Calculations on initially bare bixbyite Y2O3(111), after replacing 9.3 O per nm² by S (1.94 nm² cell) with r²SCAN+rVV10 (remark: a rebuilt layer, which a real surface needn't reach; from a provisional projection) yield a mean ICOHP of the intact Y–O back bonds before modification, for surface Y bonded to 1 S of the added atoms of -3.65 eV and an ICOHP_avg,after of retained Y–O back bonds for surface Y coordinated by 1 added S of -3.59 eV. With r²SCAN+rVV10, we obtain for hexagonal La2O3(0001) with 7.5 HBr nm⁻² adsorbed on the initially clean surface (cell area 1.20 nm²) (remark: a rebuilt layer, which a real surface needn't reach; from a provisional projection) an average ICOHP of the intact La–O back bonds before surface modification (lifted surface La bonded to 4 added Br) of -2.80 eV and an avg. intact La-O back-bond ICOHP (after modification, lifted surface La bonded to 4 added Br) of -4.41 eV.